Simulation summary

Formula, Case, Functional, Remark, ΔBE(F 1s) vs. F bonded to W in WF₆(g) [eV], "F 1s BE shift due to final-state effects, referenced to F bound to W in WF₆ vapor [eV]"
pristine (010) facet of β-phase Ga₂O₃, "F atom (in F5W; bonded to W; F-W 1.86 Å) of reacted WF6 (split into F5W (on Ga and O) and F (on Ga)), coverage 0.73 per nm²", r2SCAN ΔSCF on r2SCAN+rVV10 geometries, "not checked against measurements; the surface is metastable, as it has a lower form; other products may be lower; less sure, as electrons probably drifted into a level that the hole pulls down", -2.74, -1.38